Compound & Space group & Method & Remark & Result \\
\hline
tetragonal CGe$_{3}$ & P$\bar{4}$m2 & PET-OMAD-S (machine-learned potential) & - & G$_{Hill}$ 57.45 GPa; Young's modulus E in the Hill approximation 145.4 GPa; elastic stiffness coefficient c$_{11}$ 168.7 GPa; elastic stiffness coefficient c$_{12}$ 61.87 GPa; elastic stiffness coefficient c$_{13}$ 74.50 GPa; elastic stiffness coefficient c$_{33}$ 170.8 GPa \\
NaBO2 & C2/c & rVV10 & - & G$_{Hill}$ 27.26 GPa; Young's modulus E in the Hill approximation 68.93 GPa; Voigt-Reuss-Hill Poisson ratio ν$_{VRH}$ 0.265; v$_{L}$ (polycrystal) 5.794 km s⁻¹; v$_{t}$ (polycrystal) 3.279 km s⁻¹ \\
cubic Mn$_{8}$N & Fm$\bar{3}$m & MACE-MPA-0 (machine-learned potential) & - & G$_{Hill}$ 62.55 GPa; Young's modulus E in the Hill approximation 165.7 GPa; elastic stiffness coefficient c$_{11}$ 204.3 GPa; elastic stiffness coefficient c$_{12}$ 133.9 GPa; elastic stiffness coefficient c$_{44}$ 91.94 GPa; Voigt-Reuss-Hill Poisson ratio ν$_{VRH}$ 0.325 \\
monoclinic CdCuMgPbTe$_{4}$ & P2/m & MACE-MPA-0 (machine-learned potential) & - & G$_{Hill}$ 14.52 GPa; Young's modulus E in the Hill approximation 38.14 GPa; Voigt-Reuss-Hill Poisson ratio ν$_{VRH}$ 0.313; v$_{L}$ (polycrystal) 2.873 km s⁻¹; v$_{t}$ (polycrystal) 1.499 km s⁻¹; Debye temperature from elastic constants 161.6 K \\
orthorhombic As$_{3}$CoNi$_{3}$Pd$_{2}$ & Amm2 & PET-OMat-S (machine-learned potential) & - & G$_{Hill}$ 36.58 GPa; Young's modulus E in the Hill approximation 101.8 GPa; highest Gamma-point phonon wavenumber of the calculated cell 273.1 1/cm; E$_{mix}$ (ref. CoNiAs and PdNiAs, both P$\bar{6}$2m) 2.780 meV per atom; Voigt-Reuss-Hill Poisson ratio ν$_{VRH}$ 0.391; v$_{L}$ (polycrystal) 4.702 km s⁻¹ \\
Zn2AsBr & P-4m2 & PET-OMAD-S (machine-learned potential) & - & G$_{Hill}$ 17.69 GPa; Young's modulus E in the Hill approximation 46.68 GPa; elastic stiffness coefficient c$_{11}$ 91.51 GPa; elastic stiffness coefficient c$_{12}$ 18.79 GPa; elastic stiffness coefficient c$_{13}$ 32.28 GPa; elastic stiffness coefficient c$_{33}$ 48.81 GPa \\
monoclinic Ga$_{4}$Sn & C2/m & PET-OMat-S (machine-learned potential) & doubtful: it relaxed to a cell whose proportions differ from the given one's by over 8% & G$_{Hill}$ 5.35 GPa; Young's modulus E in the Hill approximation 15.39 GPa; Voigt-Reuss-Hill Poisson ratio ν$_{VRH}$ 0.439; v$_{L}$ (polycrystal) 2.853 km s⁻¹; v$_{t}$ (polycrystal) 0.943 km s⁻¹; Debye temperature from elastic constants 114.1 K \\
Pb2HgSn3S6 & C2/m & SevenNet-l3i5 (machine-learned potential) & - & G$_{Hill}$ 11.52 GPa; Young's modulus E in the Hill approximation 29.24 GPa; Voigt-Reuss-Hill Poisson ratio ν$_{VRH}$ 0.269; v$_{L}$ (polycrystal) 2.469 km s⁻¹; v$_{t}$ (polycrystal) 1.389 km s⁻¹; Debye temperature from elastic constants 153.4 K \\
RbLiCdTe2 & I-4m2 & PET-MAD-S 1.6+D3(BJ) (machine-learned potential) & - & G$_{Hill}$ 10.01 GPa; Young's modulus E in the Hill approximation 25.84 GPa; elastic stiffness coefficient c$_{11}$ 42.66 GPa; elastic stiffness coefficient c$_{12}$ 8.41 GPa; elastic stiffness coefficient c$_{13}$ 11.88 GPa; elastic stiffness coefficient c$_{33}$ 36.44 GPa \\
orthorhombic Ba$_{2}$Cd$_{2}$Cu$_{4}$HgZn & C222 & PET-MAD-S 1.6 (machine-learned potential) & - & G$_{Hill}$ 16.16 GPa; Young's modulus E in the Hill approximation 43.97 GPa; highest Gamma-point phonon wavenumber of the calculated cell 163.9 1/cm; E$_{mix}$ (ref. BaCdCu$_{2}$Zn and BaCdCu$_{2}$Hg, both I$\bar{4}$m2) -3.004 meV per atom; Voigt-Reuss-Hill Poisson ratio ν$_{VRH}$ 0.361; v$_{L}$ (polycrystal) 3.119 km s⁻¹ \\
tetragonal Co$_{2}$In$_{3}$Ni & P4/mmm & PET-OMat-S (machine-learned potential) & - & G$_{Hill}$ 38.36 GPa; Young's modulus E in the Hill approximation 103.6 GPa; elastic stiffness coefficient c$_{11}$ 138.5 GPa; elastic stiffness coefficient c$_{12}$ 99.21 GPa; elastic stiffness coefficient c$_{13}$ 106.6 GPa; elastic stiffness coefficient c$_{33}$ 138.3 GPa \\
ZnInAlS4 & I-4 & PET-OMat-S (machine-learned potential) & - & G$_{Hill}$ 22.75 GPa; Young's modulus E in the Hill approximation 56.97 GPa; elastic stiffness coefficient c$_{11}$ 56.31 GPa; elastic stiffness coefficient c$_{12}$ 25.36 GPa; elastic stiffness coefficient c$_{13}$ 31.20 GPa; elastic stiffness coefficient c$_{33}$ 57.55 GPa \\
tetragonal CdNaP & P4/nmm & PBEsol & - & G$_{Hill}$ 20.69 GPa; Young's modulus E in the Hill approximation 53.29 GPa; elastic stiffness coefficient c$_{11}$ 90.20 GPa; elastic stiffness coefficient c$_{12}$ 14.14 GPa; elastic stiffness coefficient c$_{13}$ 23.69 GPa \\
Ti2PdN & R3m & PET-OMAD-S (machine-learned potential) & - & G$_{Hill}$ 74.19 GPa; Young's modulus E in the Hill approximation 196.8 GPa; elastic stiffness coefficient c$_{11}$ 314.8 GPa; elastic stiffness coefficient c$_{12}$ 120.8 GPa; elastic stiffness coefficient c$_{13}$ 122.2 GPa; elastic stiffness coefficient c$_{33}$ 341.2 GPa \\
rhombohedral AgK$_{2}$Rb$_{3}$Sb$_{2}$ & R$\bar{3}$m & PBEsol & - & G$_{Hill}$ 7.34 GPa; Young's modulus E in the Hill approximation 19.06 GPa; elastic stiffness coefficient c$_{11}$ 30.72 GPa; elastic stiffness coefficient c$_{12}$ 11.75 GPa; elastic stiffness coefficient c$_{13}$ 4.43 GPa; elastic stiffness coefficient c$_{33}$ 39.92 GPa \\
tetragonal Ca$_{4}$Cd$_{4}$GeSi$_{3}$ & I4mm & PET-OMat-S (machine-learned potential) & - & G$_{Hill}$ 29.26 GPa; Young's modulus E in the Hill approximation 73.08 GPa; highest Gamma-point phonon wavenumber of the calculated cell 236.6 1/cm; E$_{mix}$ (ref. CaCdGe and CaCdSi, both P4/nmm) 1.100 meV per atom; Voigt-Reuss-Hill Poisson ratio ν$_{VRH}$ 0.249; v$_{L}$ (polycrystal) 4.429 km s⁻¹ \\
cubic Ca$_{2}$Rh & Fm$\bar{3}$m & PET-OMAD-S (machine-learned potential) & - & G$_{Hill}$ 16.19 GPa; Young's modulus E in the Hill approximation 43.38 GPa; elastic stiffness coefficient c$_{11}$ 94.73 GPa; elastic stiffness coefficient c$_{12}$ 20.35 GPa; elastic stiffness coefficient c$_{44}$ 8.56 GPa; Voigt-Reuss-Hill Poisson ratio ν$_{VRH}$ 0.340 \\
tetragonal K$_{2}$NiO$_{2}$Sr$_{2}$Te$_{2}$ & I4/mmm & MACE-MPA-0 (machine-learned potential) & not the ground state & G$_{Hill}$ 13.38 GPa; Young's modulus E in the Hill approximation 35.15 GPa; elastic stiffness coefficient c$_{11}$ 46.17 GPa; elastic stiffness coefficient c$_{12}$ 38.28 GPa; elastic stiffness coefficient c$_{13}$ 14.60 GPa; elastic stiffness coefficient c$_{33}$ 57.44 GPa \\
rhombohedral F$_{6}$GaV & R$\bar{3}$ & CHGNet 0.3.0 (machine-learned potential) & - & G$_{Hill}$ 26.21 GPa; Young's modulus E in the Hill approximation 57.62 GPa; elastic stiffness coefficient c$_{11}$ 52.20 GPa; elastic stiffness coefficient c$_{12}$ -12.85 GPa; elastic stiffness coefficient c$_{13}$ 26.16 GPa; elastic stiffness coefficient c$_{33}$ 79.20 GPa \\
hexagonal AlAu$_{5}$ & P$\bar{6}$2m & PET-OMat-S (machine-learned potential) & - & G$_{Hill}$ 5.62 GPa; Young's modulus E in the Hill approximation 16.61 GPa; elastic stiffness coefficient c$_{11}$ 128.4 GPa; elastic stiffness coefficient c$_{12}$ 125.9 GPa; elastic stiffness coefficient c$_{13}$ 119.0 GPa; elastic stiffness coefficient c$_{33}$ 173.4 GPa \\
tetragonal CuNb$_{3}$Ru$_{4}$ & I4/mmm & SevenNet-0 (machine-learned potential) & - & G$_{Hill}$ 29.80 GPa; Young's modulus E in the Hill approximation 85.32 GPa; elastic stiffness coefficient c$_{11}$ 263.4 GPa; elastic stiffness coefficient c$_{12}$ 164.5 GPa; elastic stiffness coefficient c$_{13}$ 195.0 GPa; elastic stiffness coefficient c$_{33}$ 236.1 GPa \\
K2Na2MgZn3P4 & Fmm2 & PBEsol & - & G$_{Hill}$ 21.02 GPa; Young's modulus E in the Hill approximation 51.73 GPa; highest Gamma-point phonon wavenumber of the calculated cell 338.5 1/cm; E$_{mix}$ (ref. KNaMg$_{2}$P$_{2}$ and KNaZn$_{2}$P$_{2}$, both P4mm) 0.345 meV per atom; Voigt-Reuss-Hill Poisson ratio ν$_{VRH}$ 0.230; v$_{L}$ (polycrystal) 4.422 km s⁻¹ \\
tetragonal AlN$_{4}$PZn$_{2}$ & I$\bar{4}$ & PET-OMAD-S (machine-learned potential) & - & G$_{Hill}$ 107.3 GPa; Young's modulus E in the Hill approximation 271.4 GPa; elastic stiffness coefficient c$_{11}$ 284.3 GPa; elastic stiffness coefficient c$_{12}$ 143.2 GPa; elastic stiffness coefficient c$_{13}$ 146.6 GPa; elastic stiffness coefficient c$_{33}$ 287.1 GPa \\
cubic HfIrLiSn & F$\bar{4}$3m & PET-OMAD-S (machine-learned potential) & - & G$_{Hill}$ 64.48 GPa; Young's modulus E in the Hill approximation 168.4 GPa; elastic stiffness coefficient c$_{11}$ 193.6 GPa; elastic stiffness coefficient c$_{12}$ 120.3 GPa; elastic stiffness coefficient c$_{44}$ 94.07 GPa; Voigt-Reuss-Hill Poisson ratio ν$_{VRH}$ 0.306 \\